DFT results

Task: estimate the DD-RSH-CAM result for Cu on Y's site in YAl3N4 (space group Cm) (an ordered alloy) (remark: a further charge may be stable; this method missed its lab check).
Answer: highest stable charge 4 e and lowest stable charge -1 e

Q: What does DD-RSH-CAM give for Na at an interstitial site in β-Ga2O3 (remark: a lower state may be missing; this method missed its lab check)?
A: The highest stable charge is 1 e and the lowest stable charge is 0.00 e.

Q: What does HSE06 give for a Cu atom occupying a B lattice site in cubic BN (remark: this method missed its lab check)?
A: The highest stable charge is 1 e and the lowest stable charge is -2 e.

Q: What does r2SCAN with HSE06 band edges give for a P atom occupying a Ba lattice site in tetragonal perovskite BaTiO3 (remark: the perfect host is probably unstable at 0 K; a further charge may be stable)?
A: The highest stable charge is 3 e and the lowest stable charge is 1 e.

Q: What does DD-RSH-CAM give for Pd on Si's site in alpha-Si3N4 (space group P31c) (on the 6c site with 4 N neighbours at a mean 1.74 Å) (remark: a charge may not be stable; the carriers may be the host's own)?
A: The highest stable charge is 2 e.

Q: What does r2SCAN with HSE06 band edges give for Y on Ti's site in rutile TiO2 (space group P42/mnm) (remark: this method missed its lab check)?
A: The highest stable charge is 1 e and the lowest stable charge is -1 e.

Task: estimate the HSE06 result for interstitial Mg in 3R-MoS2 (space group R3m) (remark: a lower state may be missing; a further charge may be stable; this method missed its lab check).
Answer: highest stable charge 2 e and lowest stable charge 0.00 e

Q: What does HSE06 give for a Ru atom occupying an Al lattice site in AlSb (space group No. 216)?
A: The highest stable charge is 1 e and the lowest stable charge is -2 e.

Task: estimate the r2SCAN with HSE06 band edges result for Cu at an interstitial site in monoclinic HfO2 (remark: a lower state may be missing; a further charge may be stable).
Answer: highest stable charge 3 e and lowest stable charge -1 e

Q: What does DD-RSH-CAM give for an Y atom occupying a Be lattice site in wurtzite BeO (remark: the carriers may be the host's own; this method missed its lab check)?
A: The highest stable charge is 1 e.

Task: estimate the HSE06 result for a Hf atom occupying an Al lattice site in cubic AlAs (remark: a further charge may be stable; this method missed its lab check).
Answer: highest stable charge 1 e and lowest stable charge 0.00 e

Task: estimate the HSE06 result for a Ca atom occupying a C lattice site in 4H-SiC (space group No. 186) (Wyckoff 2b site, 4-fold coordinated by Si, mean neighbour distance 1.88 Å) (remark: a further charge may be stable).
Answer: highest stable charge 4 e

Task: estimate the r2SCAN with HSE06 band edges result for a Pd atom occupying a Sn lattice site in rutile SnO2 (space group No. 136) (remark: a further charge may be stable).
Answer: highest stable charge 1 e and lowest stable charge 0.00 e

Task: estimate the DD-RSH-CAM result for a P atom occupying a Ti lattice site in Pb2ZrTiO6 (space group No. 160) (remark: this method missed its lab check).
Answer: highest stable charge 1 e and lowest stable charge -1 e

Task: estimate the DD-RSH-CAM result for Mo at an interstitial site in zeta-Nb2O5 (remark: a lower state may be missing; a further charge may be stable; this method missed its lab check).
Answer: highest stable charge 6 e and lowest stable charge 0.00 e

Task: estimate the r2SCAN with HSE06 band edges result for W at an interstitial site in ordered Hf0.5Zr0.5O2 (space group No. 2) (ordered alloy) (remark: a lower state may be missing; a further charge may be stable).
Answer: highest stable charge 6 e and lowest stable charge 0.00 e

Q: What does DD-RSH-CAM give for Ru at an interstitial site in zinc-blende ZnSe (space group No. 216) (remark: a lower state may be missing; this method missed its lab check)?
A: The highest stable charge is 2 e and the lowest stable charge is 0.00 e.

Q: What does r2SCAN with HSE06 band edges give for an As atom occupying a B lattice site in Al7BN8 (space group No. 8) (ordered alloy) (remark: a further charge may be stable)?
A: The highest stable charge is 2 e and the lowest stable charge is -2 e.

Q: What does DD-RSH-CAM give for C on Te's site in α-GeTe (space group R3m) (remark: a further charge may be stable; this method missed its lab check)?
A: The highest stable charge is 0.00 e and the lowest stable charge is -2 e.

Task: estimate the r2SCAN+rVV10 with HSE06 band edges result for a La atom occupying a Hf lattice site in 1T-HfS2 (space group No. 164) (remark: a charge may not be stable; a further charge may be stable; this method missed its lab check).
Answer: highest stable charge 3 e and lowest stable charge -1 e

Q: What does HSE06 give for substitutional N in Ge-I (remark: a further charge may be stable; this method missed its lab check)?
A: The highest stable charge is 0.00 e and the lowest stable charge is -1 e.

Task: estimate the r2SCAN with HSE06 band edges result for Zn on Ce's site in ceria (CeO2) (space group Fm-3m).
Answer: highest stable charge 4 e and lowest stable charge -2 e

Task: estimate the HSE06 result for a Cd atom occupying an Al lattice site in ordered Ga0.125Al0.875N (space group No. 8) (atomically ordered alloy, substitution at the 2a Wyckoff site, 4 neighbouring N atoms, average site–N distance 1.90 Å) (remark: a lower state may be missing; a further charge may be stable; not checked against measurements).
Answer: highest stable charge 1 e and lowest stable charge -1 e

Q: What does DD-RSH-CAM give for Ge on Te's site in 2H-MoTe2 (space group P63/mmc) (remark: a further charge may be stable)?
A: The highest stable charge is 0.00 e.

Q: What does DD-RSH-CAM give for Ag on Zr's site in ZrO2 (space group Pca21)?
A: The highest stable charge is 1 e and the lowest stable charge is -3 e.

Q: What does HSE06 give for Cu at an interstitial site in beta-MoSi2 (space group No. 180) (remark: a lower state may be missing; a further charge may be stable; this method missed its lab check)?
A: The highest stable charge is 1 e and the lowest stable charge is 0.00 e.

Q: What does HSE06 give for N at an interstitial site in ZnTe (space group No. 216) (remark: a lower state may be missing; this method missed its lab check)?
A: The highest stable charge is 1 e.

Q: What does HSE06 give for a Hf atom occupying an In lattice site in cubic InAs (space group No. 216) (remark: a further charge may be stable; this method missed its lab check)?
A: The highest stable charge is 1 e and the lowest stable charge is 0.00 e.

Q: What does r2SCAN with HSE06 band edges give for Si on Al's site in zinc-blende AlP (space group F-43m) (remark: a further charge may be stable; this method missed its lab check)?
A: The highest stable charge is 1 e and the lowest stable charge is 0.00 e.

Task: estimate the DD-RSH-CAM result for interstitial Na in In3AlAs4 (space group P-43m) (an ordered alloy) (remark: a lower state may be missing; this method missed its lab check).
Answer: highest stable charge 1 e and lowest stable charge 0.00 e

Task: estimate the r2SCAN with HSE06 band edges result for a Sb atom occupying a Ta lattice site in B-Ta2O5.
Answer: highest stable charge 1 e and lowest stable charge -2 e

Task: estimate the HSE06 result for a Bi atom occupying a W lattice site in 2H-WSe2 (space group No. 194) (remark: a lower state may be missing; this method missed its lab check).
Answer: highest stable charge 0.00 e